Y3TaInAlSi4 (Pm) / r2SCAN meta-GGA / net magnetic moment 0.00 μB/atom
PbSb (P63/mmc) / r2SCAN meta-GGA / net magnetic moment 0.00 μB/atom
Hg2Cd2ZnTe5 (I-4m2) / r2SCAN+rVV10 / net magnetic moment 0.00 μB/atom
BiScGaO4 (R-3m) / r2SCAN meta-GGA / net magnetic moment 0.00 μB/atom
Sr2PtP2 (Immm) / r2SCAN+rVV10 / net magnetic moment 0.00 μB/atom
ScMnCo4Sn2 (I41/amd) / DFT (PBEsol) / net magnetic moment 0.76 μB/atom
yttrium disulfide (YS2) (P4/nmm) / vdW-DF3-opt2 / net magnetic moment 0.00 μB/atom
Rb2Mo3O9(SeO3) (R3m) / r2SCAN meta-GGA / net magnetic moment 0.00 μB/atom
Cs2SiICl3 (Pnma) / r2SCAN+rVV10 / net magnetic moment 0.00 μB/atom
Mo3O7F2 (Amm2) / DFT (PBEsol) / net magnetic moment 0.00 μB/atom
HfTiSn2O6 (R3) / r2SCAN meta-GGA / net magnetic moment 0.00 μB/atom
Al7Te10 (R32) / r2SCAN+rVV10 / net magnetic moment 0.00 μB/atom
CuGe2P3 (Imm2) / r2SCAN+rVV10 / net magnetic moment 0.00 μB/atom
PdIr3O8 (Cmmm) / r2SCAN meta-GGA / net magnetic moment 0.00 μB/atom
LuBi3O6 (Pc) / r2SCAN meta-GGA / net magnetic moment 0.00 μB/atom
Ag3CdGa2 (P-62m) / r2SCAN meta-GGA / net magnetic moment 0.00 μB/atom
V2O5 (P4/nmm) / HSE06 hybrid DFT / net magnetic moment 0.00 μB/atom
Hf6Sn2O (Fm-3m) / r2SCAN meta-GGA / net magnetic moment 0.00 μB/atom
YAlO (P4/nmm) / r2SCAN meta-GGA / net magnetic moment 0.00 μB/atom
CdMn3In8O16 (P-4m2) / r2SCAN+U (remark: the magnetic order is undecided) / net magnetic moment 0.18 μB/atom
CsIn5(TeO3)4Br8 (P1) / r2SCAN+rVV10 / net magnetic moment 0.00 μB/atom
Ba2Sr2Al2TaNbO12 (Pmmm) / HSE06 hybrid DFT / net magnetic moment 0.00 μB/atom
PbHfCl6 (C2) / r2SCAN+rVV10 / net magnetic moment 0.00 μB/atom
CaPb5 (Cmmm) / r2SCAN meta-GGA / net magnetic moment 0.00 μB/atom
Cs2KBa2W2O8(AsO4) (P-1) / r2SCAN0 / net magnetic moment 0.00 μB/atom
ZnIr2Te4 (Fd-3m) / r2SCAN+rVV10 / net magnetic moment 0.00 μB/atom
VCoGe (Pnma) / r2SCAN meta-GGA / net magnetic moment 0.00 μB/atom
Hf(CN2)2 (Pn-3m) / r2SCAN meta-GGA / net magnetic moment 0.00 μB/atom
Ca2FeOsO6 (Cmc21) / r2SCAN+U / net magnetic moment 0.00 μB/atom
tantalum oxytribromide (TaOBr3) (P42/mnm) / r2SCAN+rVV10 / net magnetic moment 0.00 μB/atom
BaAl4SnTe8 (C2) / PBE0 / net magnetic moment 0.00 μB/atom
Hg3O2 (R32) / r2SCAN+D4 / net magnetic moment 0.00 μB/atom